Calculated properties

LiMo₂Al₅ (P4/mmm, no. 123) / DFT-r2SCAN / formation energy from the elements -0.3 eV atom⁻¹